First-principles data

hydrogen-free a-SiOC containing 9 at.% carbon (Si₄₂C₁₀O₆₄ cell), reaction Si-O + HF → Si-F + H-O of one molecule with one Si-O bond, mean over 3 typical bonds
functional: r²SCAN on r²SCAN+rVV10 geometries
remark: barely checked against measurements; the glass is a bond-switching model; probably about 0.2 eV too low, to judge by coupled cluster on molecules; at some sites the attacked bond doesn't fully break; at some sites a higher saddle may lie on the way
transition-state energy (relative to the free gas and the empty glass): 1.01 eV
activation barrier (from the molecule's lowest state beside the bond): 1.30 eV

amorphous Ta₂O₅ slab with a surface OH density of 4.7 nm⁻² after a single ligand exchange between Ru(EtCp)2 and O-H* giving O-Ru(EtCp)* and HEtCp, reaction Ru(EtCp)* + H2 → RuH(EtCp)* + H* (with that H on an atom that held the fragment), 1.27 nm² cell
functional: optB88-vdW//r²SCAN+rVV10
remark: not checked against measurements; one patch of a glass that a learned potential made; the slab has a lower form
transition-state energy (relative to the separated reactants): 0.84 eV
reaction energy (from the separated reactants to the adsorbed products): 0.31 eV

amorphous SiO2 with 4.1 OH per nm², reaction O-H* + Mo(NtBu)2(NMe2)2 → O-Mo(NtBu)2(NMe2)* + HNMe2 (Mo(NtBu)2(NMe2)2 = bis(tert-butylimido)bis(dimethylamido)molybdenum) at a full inhibitor layer of trimethoxy(propyl)silane (bound by Si(nPr)(OMe)3 + H* → SiC5H13O2* + CH4O; 2.8 per nm²), less one molecule per cell,, 1.45 nm² cell
functional: r²SCAN+rVV10
remark: not checked against measurements; one patch of a glass that a learned potential made; the slab has a lower form
transition-state energy (relative to the separated reactants): -0.22 eV
activation barrier (from the adsorbed state): 0.76 eV
reaction energy (from the separated reactants to the adsorbed products): -0.90 eV
reaction energy (from the separated reactants to the separated products): 0.19 eV

Ru(0001) (clean surface), reaction Ru(EtCp)(dmpd) → C14H19Ru* + H* (by C-H scission; Ru(EtCp)(dmpd) = (2,4-dimethylpentadienyl)(ethylcyclopentadienyl)ruthenium) at a full inhibitor layer of pyridine (bound by pyridine → pyridine*; 2.5 per nm²), 1.57 nm² cell
functional: r²SCAN+rVV10
remark: not checked against measurements
transition-state energy (relative to the separated reactants): 0.95 eV
activation barrier (from the adsorbed state): 1.83 eV
shift of the transition-state energy by the inhibitor (inhibited less uninhibited surface, each at its best site): 2.60 eV
reaction energy (from the separated reactants to the adsorbed products): 0.48 eV